[rev-vdW-DF2] AlI(ads) on Mo(321): shortest adsorbate-to-substrate Al–Mo bond distance = 2.58 angstrom, shortest adsorbate-to-substrate I–Mo bond distance = 2.90 angstrom, Al–I bond length in the adsorbate = 2.82 angstrom